DFT results

r²SCAN+rVV10 on rev-vdW-DF2 geometries predicts that an ordered monolayer of the carboxylic acid C5H10O2 (R-COOH → RCOO* + ½ H2, R = butyl) on bare Ir(111) surface (surface density 3.93 molecules per nm², 1 in each cell) (remark: this kind of calculation missed its lab check; such changes were mostly too negative) has a work function shift ΔΦ on coating of -2.04 eV.
rev-vdW-DF2 predicts that an ordered monolayer of the alcohol C10H5F17O (R-OH → RO* + H*, R = 1H,1H,2H,2H-perfluorodecyl, H* on a surface anion) on uncoated rutile-phase TiO₂(110) (surface density 2.09 molecules per nm², 2 in each cell) (remark: this kind of calculation missed its lab check; sensitive to the slab's thickness; such changes were mostly too negative) has a vacuum level shift ΔE_vac on coating, excluding band bending of -0.74 eV.
r²SCAN+rVV10 on rev-vdW-DF2 geometries gives an ordered monolayer of the amine C6H7N (R-NH2 → RNH2*, R = phenyl) on clean wurtzite ZnO(101̄0) (surface density 3.98 molecules per nm², 2 in each cell) (remark: this kind of calculation missed its lab check; such changes were mostly too negative) a vacuum level shift ΔE_vac on coating, excluding band bending of -1.90 eV.